Calculated properties

DFT-r2SCAN predicts that ilmenite-type LiNbO₃ has a hole self-trapping energy of 0.77 eV and a depth of the self-trapped hole's level of 2.16 eV.
DFT-r2SCAN gives delafossite AgInO₂ (remark: no self-trapped carrier was found) a hole self-trapping energy of 0.00 eV.